With RPBE//rev-vdW-DF2, we obtain for CN adsorbed on W(110) (remark: the same calculation in rev-vdW-DF2 missed its lab check) a formation energy relative to CH4(g), NH3(g) and H2(g) of 0.93 eV.